Simulation summary

| crystal | symmetry | case | theory | remark | result |
|---|---|---|---|---|---|
| amorphous phase of InGaZnO4 (3 K/ps quench) | - | O atom (bonded to 1 In and 2 Ga; 3.04 Å from the defect) at an O vacancy (charge 0; the missing O was bonded to 3 In and 1 Zn; nearest metals In at 1.4 Å, In at 2.0 Å, In at 2.7 Å, Zn at 2.7 Å and Ga at 3.1 Å) | HSE06 on r²SCAN geometries | such values missed their lab check; a learned potential made the glass; it may ionize in a larger cell | C_Q (e²qQ/h) of ¹⁷O 5.93 MHz |
| bare Ru(0001) slab | - | reaction [C4H7O]* + Hf(NEtMe)4 → NEtMe* + [C4H7O]Hf(NEtMe)3* (Hf(NEtMe)4 = tetrakis(ethylmethylamido)hafnium) at a full inhibitor layer of butanal (bound by butanal → C4H7O* + ½ H2; 3.8 per nm²), less one molecule per cell,, 1.57 nm² cell, gas at 10 Pa | transition-state theory on rev-vdW-DF2//r²SCAN+rVV10 | not checked against measurements; the product can fall back, so it assumes a further step that takes 1 s; with estimated vibrations | log10 of the net rate per site in s⁻¹ at 150 °C, for this reaction in the absence of competing ones -9.1; log10 of the net rate per site in s⁻¹ at 250 °C, for this reaction in the absence of competing ones -8.9; log10 of the net rate per site in s⁻¹ at 350 °C, for this reaction in the absence of competing ones -10.4 |
| InMe3 adsorbed on amorphous SiO2 with 4.1 Si-CH3 per nm² | - | coverage 0.69 per nm², intact | r²SCAN+rVV10 | not checked against measurements; one small patch, and a learned potential made the glass; at best metastable, as a reacted form is lower in r2SCAN+rVV10 | electronic adsorption energy ΔE_ads, exothermic negative -0.70 eV |
| aluminium | Fm-3m, #225 | H-S pair, with H interstitial and S substituting off-center for Al,, 108-site supercell | DFT (r2SCAN) | not checked against measurements; may include binding to the vacancy beside S | binding energy of the lowest-energy configuration found (positive = attractive) 0.415 eV |
| [VCl(H2O)5]²⁺(aq) | - | octahedral, triplet | B3LYP-D4/C-PCM with 12 explicit outer waters | - | average first-shell V–Cl distance 2.383 Å; mean V–O(water) bond distance 2.029 Å; count of donated hydrogen bonds to outer-sphere water 9; number of H-bonds accepted by the solute from the outer waters 2 |
| the transition state for diffusion of C into the stepped Mo(321) surface | - | 1.8 C atoms/nm², between its most stable site on the surface and that up to 2.15 Å deep | rev-vdW-DF2 | - | largest atomic displacement in the host lattice 0.68 Å; host-lattice strain energy 1.97 eV |
| otherwise H-covered Si(110) | - | band of the Ge-Si stretch of SiH3 bonded to Ge (2 modes per cell) at the reacting site after the step Si2H6(g) → SiH3* + SiH3* (at two bonded surface atoms (bare Ge and bare Ge)), 1.3 nm² cell | rev-vdW-DF2 | the product may have lower forms | intensity-weighted centroid of the harmonic frequencies 324 cm-1 |
| CF3CO_ads on rhodium (111) | - | - | optB88-vdW//rev-vdW-DF2 | the same calculation in rev-vdW-DF2 missed its lab check | formation energy relative to H2O(g), CH4(g), HF(g) and H2(g) 3.49 eV |
| baddeleyite-type hafnium(IV) oxide | - | Cu interstitial defect (Cu_i), charge +2, spin 1/2, about Ci symmetry, nucleus: Hf with 7 O at 2.02 to 2.29 Å, 3.29 Å from the atom with the most spin, mean of 2 alike | DD-PBE0 on HSE06 geometries | hardly checked against measurements for such a metal; the isotropic part lacks core polarization | Hf-177 isotropic HFCC -1.89 MHz; ¹⁷⁷Hf dipolar HFC A_dip (A∥ = A_iso + 2A_dip) 0.07 MHz |